NaSc6RuI12(010) (P1); r2SCAN+rVV10; adsorbate bond length d(CO): 1.125 Å
LiTiW3Si8N16 (R3m); DFT (r2SCAN); density: 5.62 g/cm3; E$_{coh}$: 6.11 eV atom⁻¹; density of states at the Fermi level: 0.142 per eV per atom
ZrRh3Au2 (P-3m1), compare: mixture; DFT-LDA; calculated E$_{g}$ (LDA): 0.00 eV
LiMo3Re3Te8 (P1); r2SCAN+rVV10; net spin moment: 0.0 Bohr magnetons per atom
Cu$_{3}$Cd$_{2}$Al$_{3}$Te$_{6}$Se$_{2}$ (No. 3); DFT (r2SCAN); calculated VBM–CBM gap: 1.2 eV
Mn$_{3}$As (No. 63); DFT (r2SCAN); net spin moment: 0.0 Bohr magnetons per atom
Ca5Au2Sb (I4/mcm), (102) surface; DFT (r2SCAN); surface energy σ: 0.6 J m⁻²
SrPt$_{3}$Al$_{2}$(11-21) slab (No. 191); DFT (r2SCAN); work function Φ: 4.0 eV
ThTaN$_{3}$(110) slab (No. 221); DFT (r2SCAN); surface energy σ: 0.6 J m⁻²
Th2O2S (P-3m1); DFT (r2SCAN); density: 9.63 g/cm3; E$_{hull}$ (compound itself excluded from the hull): 31 meV per atom; E$_{coh}$: 7.41 eV atom⁻¹; density of states at the Fermi level: 0.28 per eV per atom
CrVO$_{5}$ (No. 11); r2SCAN+U+rVV10; average volume per atom: 11 Å3/atom
CdRh2S4 (Fd-3m); hybrid DFT (HSE06); calculated VBM–CBM gap: 1.9 eV
Mg2PtIn (P63/mmc), (11-26) surface; DFT (r2SCAN); surface energy σ: 1.0 J m⁻²
LiSn$_{2}$O$_{3}$(OH)$_{3}$(001) slab (No. 8); r2SCAN+rVV10; surface energy σ: 0.8 J m⁻²
Sm3Cu3Sb4 (I-43d); hybrid DFT (HSE06) (remark: 4f levels left out); calculated direct gap E$_{g}$^dir: 0.60 eV
La$_{4}$Pd$_{2}$ThTe$_{8}$ (No. 3); r2SCAN+rVV10; density: 7.18 g/cm3; E$_{hull}$ (compound itself excluded from the hull): 18 meV per atom; E$_{coh}$: 5.04 eV atom⁻¹
Li$_{3}$TlF$_{6}$ (No. 14); r2SCAN+rVV10; average volume per atom: 11 Å3/atom
Mn$_{4}$VN$_{5}$ (No. 194); DFT (r2SCAN); bulk modulus K: 224 GPa
LaAlSi$_{2}$S$_{6}$ (No. 146); DD-RSH-CAM with spin-orbit coupling; calculated VBM–CBM gap: 3.0 eV
CoHPO$_{3}$·H$_{2}$O (No. 29); r2SCAN+U+rVV10; heat of formation: -1.5 eV atom⁻¹
RbTa$_{2}$S$_{4}$(010) slab (No. 59); DFT (r2SCAN); surface energy σ: 0.3 J m⁻²
Pr4Ru3Rh12Hg9B8 (Cmmm); DFT (r2SCAN); density: 11.26 g/cm3; density of states at the Fermi level: 0.389 per eV per atom
La$_{2}$ON (No. 166); DFT (r2SCAN); net spin moment: 0.0 Bohr magnetons per atom
FeAu$_{2}$Al$_{2}$ (No. 139); DFT (r2SCAN); heat of formation: -0.3 eV atom⁻¹